First-principles data

BaLaRu2O6 (P4/mmm)
functional: PET-OMat-S (machine-learned potential)
elastic constant C44: 53.03 GPa
Poisson's ratio (Hill average): 0.338
longitudinal speed of sound in a polycrystal: 5.731 km/s
transverse speed of sound in a polycrystal: 2.838 km/s
elastic Debye temperature: 403.8 K

Cs2NaYbCl6 (Fm-3m), -1.2% isotropic strain within the (001) plane
functional: hybrid DFT (HSE06)
mean electron mass: 0.76 m_e

CaMg2Ir (Cmcm), +1% isotropic strain within the (001) plane
functional: DFT (PBEsol)
calculated band gap: 0.00 eV

Y2PdCu3Ga4 (P-4m2)
functional: PET-OMat-S (machine-learned potential)
shear modulus (Hill average): 33.63 GPa
Young's modulus (Hill average): 90.08 GPa
elastic constant C11: 116.0 GPa
elastic constant C12: 74.52 GPa
elastic constant C13: 82.39 GPa
elastic constant C33: 136.7 GPa

RhIrAl (Fmmm), fixed RhCoAl cell
functional: DFT (PBEsol)
mean distance to the nearest neighbour: 2.425 Å
mean distance from the Ir site to its 9 nearest neighbours: 2.636 Å

InTaO4 (Cmcm), -0.8% biaxial strain in the (001) plane
functional: AM05
calculated smallest direct gap: 3.403 eV

sodium selenide (Pn-3m)
functional: TM
calculated smallest direct gap: 1.441 eV

HfZrTi2S4Se4 (C2/m), external pressure of 1 GPa
functional: r2SCAN+D3(BJ)
lattice constant a: 11.72 Å
lattice constant b: 7.144 Å
lattice constant c: 8.479 Å
density: 5.182 g/cm³
mean distance to the nearest neighbour: 2.498 Å
shortest distance from Se to its first shell of neighbours: 2.557 Å

C2H8ZnN2O4Te2 (P21/c), external pressure of 8 GPa
functional: rVV10
calculated band gap: 2.00 eV

WCuNi6 (P4/mmm)
functional: DFT (r2SCAN)
density: 11.19 g/cm³
mean distance to the nearest neighbour: 2.495 Å
lattice constant a: 3.569 Å
lattice constant c: 6.985 Å
mean distance from the Cu site to its 12 nearest neighbours: 2.503 Å

PdAu4 (Immm)
functional: DFT (r2SCAN)
elastic Debye temperature: 144.8 K

CsCd4Bi3 (P4/mmm), -1.2% strain applied along the [110] axis
functional: hybrid DFT (HSE06)
density of states within about 0.2 eV of the Fermi level: 0.080 states/eV per atom